DFT results

NbCl2F2 (Immm, No. 71); r2SCAN+rVV10; total magnetic moment per atom 0.00 Bohr magnetons per atom
Li2TiCl5 (P2/m); DFT-r2SCAN; total magnetic moment per atom 0.00 Bohr magnetons per atom